DFT results

According to r²SCAN, Er3Fe4Ge4 (space group Immm) (remark: 4f moments left out) has a net magnetic moment μ of 0.00 μB per atom.
At the r2SCANh level, monoclinic Ag2InGaO4 (space group C2/m) shows a net magnetic moment μ of 0.00 μB per atom.
According to r2SCAN+U, CoSb2O6 (space group P-31m) has a net magnetic moment μ of 0.00 μB per atom.
According to r2SCAN+U, hexagonal Zn2Mo3O8 (space group P63mc) has a net magnetic moment μ of 0.00 μB per atom.
At the optB86b-vdW level, tetragonal KIrSi (space group P4/nmm) shows a net magnetic moment μ of 0.00 μB per atom.
According to r²SCAN, full-Heusler Co2MnSi has a net magnetic moment μ of 1.25 μB per atom. Experiment gives it a saturation moment per atom of 1.27 μB (full-Heusler, bulk).
At the r2SCAN+rVV10 level, orthorhombic NiRu3Ga4 (space group Pmmm) shows a net magnetic moment μ of 0.00 μB per atom.
At the r²SCAN level, Gd2Co7B3 (space group P6/mmm) (remark: the magnetic order is undecided) shows a net magnetic moment μ of 0.12 μB per atom. As measured, Gd2Co7B3 (P6/mmm) has a saturation moment per atom of 0.875 μB.